ωB97M-V//ωB97X-D3(BJ) run on reactant-complex minimum on the gas-phase potential energy surface for the silylation RhCl₃ + Si₂Cl₆ → Rh(SiCl₃)Cl₂ + SiCl₄, multiplicity = 1 (remark: not checked against measurements; a ground state's spin is unsure) finished: enthalpy minus the summed enthalpies of the isolated reactants, all at 298 K = -75.7 kJ/mol
DFT-r2SCAN run on indium zinc oxide (amorphous, 1 In per 2 Zn), O atom (bonded to 2 In and 2 Zn; 3.59 Å from the defect) at an O vacancy (charge +2; the missing O was bonded to 3 Zn; nearest metals Zn at 2.1 Å, Zn at 2.2 Å, Zn at 2.8 Å, Zn at 2.8 Å and Zn at 3.2 Å) (remark: such values missed their lab check; a learned potential made the glass) finished: ¹⁷O QCC (C_Q) = -2.49 MHz, asymmetry η_Q of the quadrupole coupling tensor = 0.84
LAK on r2SCAN geometries run on amorphous 1:2:1 indium-gallium-zinc oxide, O atom (bonded to 1 In, 1 Ga and 2 Zn at 1.86 to 2.15 Å), melt-quench model no. 5, without defects (remark: such values missed their lab check; a learned potential made the glass) finished: ¹⁷O QCC (C_Q) = -2.82 MHz
DFT-r2SCAN run on monoclinic (P21/c) HfO2 with Sc on 12.5% of the cation sites and compensating vacancies on 3.12% of the O sites, clamped to the polar phase's (111) plane at +2% biaxial strain, in its own lowest orientation, one quasi-random Hf28Sc4O62 cell (remark: not checked against measurements) finished: ΔE vs. polar Pca21 film = 0.3 meV per formula unit